Simulation summary

| compound | space group | system | functional | result |
|---|---|---|---|---|
| AlGa3NP3 | Amm2 | - | GFN1-xTB (tight binding) | wavenumber of the lowest-lying optical phonon at the Brillouin zone centre (negative if imaginary) 67.98 cm^-1 |
| Al2InN3 | Imm2 | - | DFT-PBEsol | calculated direct gap Eg,dir 1.785 eV |
| Se2TlY | P6_3/mmc | -2% biaxial strain in the (0001) plane | DFT-r2SCAN | calculated electronic band gap 1.5 eV |
| germanium selenide (GeSe) | Cmcm | on the lattice of GeTe | DFT (LDA) | density of states N(E) averaged over approximately EF ± 0.2 eV 0.166 states/eV per atom; mean magnitude of the group velocity on the Fermi surface 4.318 10⁵ m/s |